First-principles data

At the RPBE+D3 level, w-boron nitride (space group No. 186) shows a directional harmonic mean hole mass ⟨1/mh*⟩⁻¹ of 0.692 m_e.
Experiment gives unstrained CdS (wurtzite, P63mc) a hole mass of 0.8 m_e. At the GGA-PBE level, cubic cadmium monosulfide (space group No. 216) (-2.4% isotropic strain within the (001) plane) shows a directional harmonic mean hole mass ⟨1/mh*⟩⁻¹ of 0.285 m_e, a strain energy per atom of 4.804 meV per atom and a mean biaxial stress (tension positive) of -1.203 GPa.
At the LDA level, ordered In0.5Al0.5N (space group No. 26) (lattice parameters set to GaAlN2 values) shows a directional harmonic mean hole mass ⟨1/mh*⟩⁻¹ of 0.785 m_e.
At the GGA-PBEsol level, ordered Sr0.25Ca0.75Te (space group No. 221) shows a directional harmonic mean hole mass ⟨1/mh*⟩⁻¹ of 0.304 m_e, a modulus of rigidity (Hill average) of 24.40 GPa, an E_VRH of 60.62 GPa, a highest zone-center phonon frequency of the computed cell of 157.8 cm^-1, a ΔE_mix vs. Fm-3m SrTe and Fm-3m CaTe of 16.25 meV per atom and a Voigt-Reuss-Hill Poisson ratio ν_VRH of 0.242.
According to mBJ, SnZnO2 (space group No. 122) has a directional harmonic mean hole mass ⟨1/mh*⟩⁻¹ of 1.724 m_e.
At the LDA+SOC level, InAl2BN4 (space group No. 111) shows a directional harmonic mean hole mass ⟨1/mh*⟩⁻¹ of 0.541 m_e.
According to rSCAN, Ga2AlP2N (space group No. 8) has a directional harmonic mean hole mass ⟨1/mh*⟩⁻¹ of 0.483 m_e.
At the GGA-PBEsol level, ordered ZnSe0.5Te0.5 (space group No. 115) (uniaxially strained by +3% along [001]) shows a directional harmonic mean hole mass ⟨1/mh*⟩⁻¹ of 0.177 m_e, a strain energy per atom of 3.102 meV per atom and a uniaxial tensile stress (negative in compression) of 1.452 GPa.
At the TASK level, double perovskite Ba2MgWO6 (space group Fm-3m) (remark: doubtful) shows a directional harmonic mean hole mass ⟨1/mh*⟩⁻¹ of 1.571 m_e.
According to SCAN, KS3Br (space group No. 160) has a directional harmonic mean hole mass ⟨1/mh*⟩⁻¹ of 2.998 m_e.
At the r²SCAN level, Na3As-type trilithium phosphide (+1% isotropic strain within the (11-20) plane) shows a directional harmonic mean hole mass ⟨1/mh*⟩⁻¹ of 0.664 m_e.
At the GGA-PBEsol level, dilithium cyanamide (Li2CN2) (space group No. 139) shows a directional harmonic mean hole mass ⟨1/mh*⟩⁻¹ of 1.108 m_e, a modulus of rigidity (Hill average) of 15.33 GPa, an E_VRH of 41.85 GPa, an elastic stiffness constant C11 of 63.27 GPa and an elastic stiffness constant C12 of 31.57 GPa.
At the SCAN level, rock-salt NaCl (space group Fm-3m) (at 8 GPa) shows a directional harmonic mean hole mass ⟨1/mh*⟩⁻¹ of 1.083 m_e.
Experiment gives ZnO (P63mc) at ambient pressure a shear modulus of 45.5 GPa (single crystal, 298 K) and a Young's modulus of 122 GPa (single crystal). Experiment gives ZnO (wurtzite, P63mc) at ambient pressure a hole mass of 0.59 m_e and a C11 of 206 GPa (298 K). Experiment gives ZnO (zincite, P63mc) at ambient pressure a C12 of 121.1 GPa (single crystal, 298 K). At the GGA-PBEsol level, zinc monoxide (ZnO) (at 6 gigapascals) shows a directional harmonic mean hole mass ⟨1/mh*⟩⁻¹ of 0.435 m_e, a modulus of rigidity (Hill average) of 34.24 GPa, an E_VRH of 96.37 GPa, an elastic stiffness constant C11 of 221.4 GPa and an elastic stiffness constant C12 of 156.3 GPa.
According to GGA-PBE, BeZn3S4 (space group No. 215) has a directional harmonic mean hole mass ⟨1/mh*⟩⁻¹ of 0.465 m_e, a modulus of rigidity (Hill average) of 38.94 GPa, an E_VRH of 99.56 GPa, a highest zone-center phonon frequency of the computed cell of 481.4 cm^-1, a ΔE_mix vs. F-43m ZnS and F-43m BeS of 21.75 meV per atom and a Voigt-Reuss-Hill Poisson ratio ν_VRH of 0.278.
At the WC level, HfNiGe (space group No. 216) (-3.6% isotropic strain within the (001) plane) shows a directional harmonic mean hole mass ⟨1/mh*⟩⁻¹ of 0.510 m_e, a strain energy per atom of 42.78 meV per atom and a mean biaxial stress (tension positive) of -12.10 GPa.